Calculated properties

compound  space group  system  functional  remark  ionization potential [eV]
ordered GaSe0.5S0.5  -  neutral Se vacancy defect (Vac_Se) in a sheet, 32-atom cell  HSE06  doubtful  6.1
rhombohedral ordered In0.5Al0.5P0.5Sb0.5(11-20)  R3m  6.3 Å film  PBEsol  -  5.0
rhombohedral aluminum carbide(10-11)  R-3m  8.7 Å film  PBEsol  -  4.2
trigonal ordered In0.5Ga0.5P0.5As0.5(11-20)  P3m1  6.2 Å film  r²SCAN+D3(BJ)  -  5.6